Calculated properties

Al₃NiPt (Cm), neutral N in an interstitial position, (112̄0)-oriented, in-plane biaxial strain of -0.5%, supercell size 30 atoms by r²SCAN+rVV10 → electronic density of states near the Fermi level (within about 0.4 eV) 0.232 states/eV per atom
CGa₂O (P3m1) by PBE (remark: without LO-TO splitting) → highest-frequency Γ mode without LO–TO splitting 637 cm-1
Br₃ClLi₄ (Pm3̄m) by HSE06@PBE → computed largest energy gap near the Fermi level 6.332 eV, computed energy gap between occupied and unoccupied states 6.332 eV
baddeleyite-type HfO₂, neutral O self-interstitial, in the hafnium-rich limit, using a cell of 24 atoms by PBE → E_f 7.0 eV
NiCu6 (C2/m), (100) surface, 12.6 Å film by PBE → surface energy 1.5 J/m2
Ag2PdO2 (Immm), (010) surface, 6.8 Å film by PBE → vacuum work function 5.0 eV
M'-YTaO4 (P2/c), (010) surface, 16.3 Å film by BLYP (remark: doubtful: it includes the strain energy of another functional's geometry) → surface energy 0.5 J/m2
Hf₄Se₁₀Zr (C2/m) by r²SCAN+D3(BJ) → computed minimum direct band gap 0.795 eV